DFT results

Calculations on Rb2TiPoS2 (space group Cmcm) with r2SCAN+rVV10 yield a shortest Ti–S bond length of 2.39 Å, a shortest Ti–Po bond length of 2.69 Å and a shortest Rb–S bond length of 3.35 Å.
With r2SCAN+U, we obtain for LaMgMnSnO6 (space group Pc) a pressure coefficient of the band gap dE_g/dP of -30.0 meV/GPa, a calculated band-gap deformation potential dE_g/d ln V of 4.14 eV, a calculated volume deformation potential of the minimum direct band gap of 4.14 eV, a d ln M/d ln V of 0.26 and a K of 138 GPa.
With r2SCAN+rVV10 shifted to the HSE06 gap, we obtain for C12H11FO4S (space group P-1) a refractive index at 589 nm in a direction 47° from the b axis of 1.57, a refractive index (589 nm, 27° from c) of 1.78 and a refractive index at 589 nm for light polarized at 24° to a of 1.87.
With HSE, we obtain for MgMn2(PO4)2 (space group C2) a calculated Eg (direct) of 5.04 eV.
Calculations on Nb4Sn2C (space group Pbam) with r²SCAN yield an average volume per atom of 17.8 Å³ per atom.
Calculations on YbCmTe3 (space group Cmcm) with r2SCAN+rVV10 yield a magnitude of the spin contribution to the ytterbium magnetic moment in the presence of SOC of 0.39 μB, an abs(ms) on Cm (SOC) of 6.69 μB and a total ms (with SOC) of 6.31 μB per formula unit.
With r²SCAN, we obtain for the Mössbauer hyperfine parameters of 193Ir in Sc4TaIr5 (space group P4/mmm) an average isomer shift relative to Ir metal of 1.17 mm/s.
With GW (G₀W₀@r2SCAN), we obtain for TiVO4 (space group Cm) a calculated Eg (direct) of 1.32 eV, a calculated energy gap including spin-orbit interaction of 1.08 eV, an energy separation between the spin-up and spin-down valence band maxima of 2.42 eV, an energy separation between the spin-up and spin-down conduction band minima of 0.20 eV, a QP renormalization factor Z_VBM of 0.65 and a quasiparticle weight at the conduction band minimum of 0.67.